Calculated properties

We ran PBE on ZrSn₃S₈ (space group R-3m) (+1.6% strain applied along the [0001] axis) and found that its lattice parameter a is 7.449 Å, its lattice parameter c is 18.54 Å, its theoretical density is 3.935 g/cc, its average distance from each atom to its closest neighbor is 2.603 Å, its shortest bond length from S to its first coordination sphere is 2.594 Å and its longest S–neighbour distance in the first coordination sphere is 2.611 Å.